Calculated properties

With PBE, we obtain for Cr4MnFeB4 (No. 83) an E_f of -0.42 eV/atom. Calculations on HgZn2S2Se (No. 156) with GW (G0W0@PBE) yield a calculated minimum direct energy gap of 1.284 eV. With PET-MAD-S 1.6+D3(BJ) (machine-learned potential), we obtain for W3MoS8 (No. 44) (-1.5% uniaxial strain along [100]) a volume per atom of 17.7 Å³/atom. With PBEsol, we obtain for C14 Laves phase NbFe2 (No. 194) (-4.5% biaxial strain in the (0001) plane) (remark: doubtful) an average DOS within approximately ±0.4 eV of the Fermi level of 1.221 states/eV per atom, a spin polarization near EF of 9.37 %, a largest single-site spin moment (m_max) of 0.737 μB, a strain energy per atom of 90.63 meV per atom and a mean in-plane stress σ∥ (positive = tensile) of -26.78 GPa.